Computed values

With ωB97M-V//r2SCAN+rVV10, we obtain for the reaction [C4H9S]* + HfCl4 → Cl* + [C4H9S]HfCl3* at a full inhibitor layer of butanethiol (bound by BuSH + OH* → C4H9S* + H2O; 3.8 per nm²) on hydroxylated monoclinic HfO2(-111), with 2.3 terminal OH and 2.3 bridging OH per nm² (1.31 nm² cell) (remark: not checked against measurements) an overall reaction energy, separated reactants to separated products of 0.56 eV. With HSE06-D3(BJ)//r2SCAN+rVV10, we obtain for the reaction Cl* + RuO4 → RuO4Cl* (bound by one of its O in the place of that Cl) on α-cristobalite SiO2(101) with 4.9 Cl per nm² (1.63 nm² cell) (remark: not checked against measurements) a reaction energy from the separated reactants to the adsorbed products of 0.30 eV. With RPBE//r2SCAN+rVV10, we obtain for the reaction O-H* + Ru(PhEt)(Et-chd) → O-Ru(Et-chd)(PhEt·H)* (Ru(PhEt)(Et-chd) = (1-ethyl-1,4-cyclohexadiene)(ethylbenzene)ruthenium) on O-terminated TiN(111) with 1 ML O on the sites of the next N layer and H on 1/3 of the O atoms (supercell area of 0.93 nm²) (remark: not checked against measurements; the path runs on past a lower product) a reaction energy from the separated reactants to the adsorbed products of 1.89 eV. Calculations on the reaction WF6 → WF5* + F* at a full inhibitor layer of bis(dimethylamino)dimethylsilane (bound by SiMe2(NMe2)2 → SiC4H12N* + C2H6N*; 1.3 per nm²), less one molecule per cell, on W (110), bare (supercell area of 1.48 nm²) with optB88-vdW//r2SCAN+rVV10 (remark: not checked against measurements; other bonds change too) yield a reaction energy from the separated reactants to the adsorbed products of -4.03 eV.